Simulation summary

| crystal | space group | system | method | result |
|---|---|---|---|---|
| trigonal AgScP2Se6 | P-31c, no. 163 | H in an interstitial position, optimal growth conditions for forming the defect | r2SCAN+rVV10 with HSE06 band edges | formation energy with Fermi level at valence band top (charge +1) 0.58 eV; formation energy with Fermi level at valence band top (charge 0) 2.32 eV; formation energy with Fermi level at valence band top (charge -1) 2.60 eV |
| Ca3SiO | Pnma | neutral O vacancy, O-rich | r²SCAN | defect formation energy 7.32 eV |